Computed values

Fe2S2Tl (I4/mmm, No. 139) / LDA / density of states within about 0.4 eV of the Fermi level: 0.504 states/eV per atom
luzonite (AsCu3S4), Mn-on-As substitution (Mn_As), 1 of 5 replaced / r²SCAN+rVV10 / density of states within about 0.4 eV of the Fermi level: 0.331 states/eV per atom / spin polarisation near the Fermi level: 20.03 % / net spin moment of the cell: 2.314 μB / largest spin moment on one atom: 3.489 μB
Ni2B (I4/mmm) / optB88-vdW / density of states within about 0.4 eV of the Fermi level: 0.413 states/eV per atom
Pd2Ge (P31m), Au substituting for Pd (11-fold site), 1 in 18 / vdW-DF3-opt2 / density of states within about 0.4 eV of the Fermi level: 0.207 states/eV per atom